Simulation summary

Cd₂Ge₂AsP₃ (C2, No. 5) was studied in r²SCAN, where its elastic constant (C44) equals 47.1 GPa, its elastic constant (C55) equals 31.4 GPa, its elastic constant (C66) equals 49.6 GPa, its elastic constant (C15) equals -15.5 GPa, its elastic constant (C25) equals 1.7 GPa and its elastic constant (C35) equals 9.5 GPa.
CaSrNF (R3m, No. 160) was studied in r²SCAN, where its elastic constant (C11) equals 139 GPa, its elastic constant (C12) equals 41.1 GPa, its elastic constant (C13) equals 34.8 GPa, its elastic constant (C33) equals 101 GPa, its elastic constant (C44) equals 30.5 GPa and its elastic constant (C14) equals -8.1 GPa.
Within r²SCAN+rVV10, GaInZnTe₃S (P1, No. 1) is found to have an elastic constant (C44) of 30.1 GPa, an elastic constant (C55) of 29.4 GPa, an elastic constant (C66) of 26.5 GPa, an elastic constant (C14) of -0.4 GPa, an elastic constant (C15) of 5.7 GPa and an elastic constant (C16) of 3.5 GPa.
Within r²SCAN, NaTmS2 (R-3m) is found to have an elastic constant (C11) of 122 GPa, an elastic constant (C12) of 29.9 GPa, an elastic constant (C13) of 25.2 GPa, an elastic constant (C33) of 76.8 GPa, an elastic constant (C44) of 29.4 GPa and an elastic constant (C14) of 5.4 GPa.
Al₈Mo₂W (C2/m, No. 12) was studied in r²SCAN, where its elastic constant (C11) equals 325 GPa, its elastic constant (C12) equals 91.0 GPa, its elastic constant (C13) equals 61.2 GPa, its elastic constant (C22) equals 275 GPa, its elastic constant (C23) equals 114 GPa and its elastic constant (C33) equals 282 GPa.
Within r²SCAN, NiZr₄ (I4/mmm, No. 139) is found to have an elastic constant (C11) of 178 GPa, an elastic constant (C12) of 62.8 GPa, an elastic constant (C13) of 84.6 GPa, an elastic constant (C33) of 130 GPa, an elastic constant (C44) of 47.0 GPa and an elastic constant (C66) of 27.2 GPa.
Eu₃B₂O₆ (C2/c, No. 15) was studied in r²SCAN, where its elastic constant (C46) equals 6.5 GPa.
Within r²SCAN, Zr₅CSb₃ (P6₃/mcm, No. 193) is found to have an elastic constant (C11) of 228 GPa, an elastic constant (C12) of 86.7 GPa, an elastic constant (C13) of 65.2 GPa, an elastic constant (C33) of 220 GPa and an elastic constant (C44) of 58.1 GPa.
PdHf (Cmcm, No. 63) was studied in r²SCAN, where its elastic constant (C44) equals 76.8 GPa, its elastic constant (C55) equals 81.4 GPa and its elastic constant (C66) equals 4.7 GPa.
Within r²SCAN+U, IrNiAsO₆ (P-31c, No. 163) is found to have an elastic constant (C11) of 357 GPa, an elastic constant (C12) of 169 GPa, an elastic constant (C13) of 88.2 GPa, an elastic constant (C33) of 192 GPa, an elastic constant (C44) of 72.3 GPa and an elastic constant (C15) of -5.9 GPa.
GaLa₃O (P4/mmm, No. 123) was studied in r²SCAN, where its elastic constant (C11) equals 79.8 GPa, its elastic constant (C12) equals 55.8 GPa, its elastic constant (C13) equals 49.0 GPa, its elastic constant (C33) equals 59.1 GPa, its elastic constant (C44) equals 40.1 GPa and its elastic constant (C66) equals 21.2 GPa.
YRhGa2 (Cmcm) was studied in r²SCAN, where its elastic constant (C11) equals 196 GPa, its elastic constant (C12) equals 87.7 GPa, its elastic constant (C13) equals 109 GPa, its elastic constant (C22) equals 141 GPa, its elastic constant (C23) equals 67.9 GPa and its elastic constant (C33) equals 133 GPa.
BaPtV2O8 (C2/m) was studied in r²SCAN, where its elastic constant (C44) equals 36.0 GPa, its elastic constant (C55) equals 26.5 GPa, its elastic constant (C66) equals 26.7 GPa, its elastic constant (C15) equals -14.1 GPa, its elastic constant (C25) equals -12.3 GPa and its elastic constant (C35) equals -11.3 GPa.
PbTe (P6₃/mmc, No. 194) was studied in r²SCAN+rVV10, where its elastic constant (C11) equals 56.2 GPa, its elastic constant (C12) equals 34.0 GPa, its elastic constant (C13) equals 28.6 GPa, its elastic constant (C33) equals 96.0 GPa and its elastic constant (C44) equals 25.1 GPa.
Fe₇P₆O₂₄ (P-1, No. 2) was studied in r²SCAN+U, where its elastic constant (C44) equals 52.7 GPa, its elastic constant (C55) equals 54.7 GPa, its elastic constant (C66) equals 52.7 GPa, its elastic constant (C14) equals -9.9 GPa, its elastic constant (C15) equals -10.6 GPa and its elastic constant (C16) equals -1.2 GPa.
Within r²SCAN, IrPd3Ga4 (R3) is found to have an elastic constant (C11) of 238 GPa, an elastic constant (C12) of 127 GPa, an elastic constant (C13) of 131 GPa, an elastic constant (C33) of 248 GPa, an elastic constant (C44) of 51.7 GPa and an elastic constant (C14) of 2.3 GPa.
CuSeS (Pmn2₁, No. 31) was studied in r²SCAN, where its elastic constant (C44) equals 51.1 GPa, its elastic constant (C55) equals 22.0 GPa and its elastic constant (C66) equals 32.5 GPa.
CuBiSCl₂ (Cmcm, No. 63) was studied in r²SCAN, where its elastic constant (C11) equals 66.8 GPa, its elastic constant (C12) equals 31.8 GPa, its elastic constant (C13) equals 41.8 GPa, its elastic constant (C22) equals 45.1 GPa, its elastic constant (C23) equals 35.0 GPa and its elastic constant (C33) equals 136 GPa.
Within r²SCAN, NbPrO₄ (C2/c, No. 15) is found to have an elastic constant (C46) of 9.1 GPa.
Within r²SCAN+rVV10, C₇H₆N₄Zn (C2/c, No. 15) is found to have an elastic constant (C44) of 2.7 GPa, an elastic constant (C55) of 11.3 GPa, an elastic constant (C66) of 4.3 GPa, an elastic constant (C15) of 4.1 GPa, an elastic constant (C25) of 4.5 GPa and an elastic constant (C35) of -1.4 GPa.
AgBSe₂ (I-42d, No. 122) was studied in r²SCAN, where its elastic constant (C11) equals 123 GPa, its elastic constant (C12) equals 64.9 GPa, its elastic constant (C13) equals 66.5 GPa, its elastic constant (C33) equals 85.1 GPa, its elastic constant (C44) equals 0.0 GPa and its elastic constant (C66) equals 33.7 GPa.
Within r²SCAN+U, HfNiF₆ (R-3, No. 148) is found to have an elastic constant (C11) of 44.4 GPa, an elastic constant (C12) of -23.5 GPa, an elastic constant (C13) of 15.3 GPa, an elastic constant (C33) of 76.4 GPa, an elastic constant (C44) of 40.8 GPa and an elastic constant (C14) of -19.6 GPa.
Within r²SCAN, Ca3Al4Si2 (C2/m) is found to have an elastic constant (C44) of 43.8 GPa, an elastic constant (C55) of 39.9 GPa, an elastic constant (C66) of 39.5 GPa, an elastic constant (C15) of -18.5 GPa, an elastic constant (C25) of -17.7 GPa and an elastic constant (C35) of -24.3 GPa.
Within r²SCAN, Hf6GaBi2 (P-62m) is found to have an elastic constant (C11) of 199 GPa, an elastic constant (C12) of 88.5 GPa, an elastic constant (C13) of 79.7 GPa, an elastic constant (C33) of 151 GPa and an elastic constant (C44) of 63.8 GPa.